Computed values

Task: estimate the r²SCAN+rVV10 result for the (100) face of NF₃ (Pnma, orthorhombic).
Answer: surface energy per unit area 0.1 J m-2

Q: What does r²SCAN give for the (11-2) face of Na₃Li₃Lu₄O₉ (sodium lithium lutetium oxide) (Cm, monoclinic)?
A: The surface energy per unit area is 0.8 J m-2.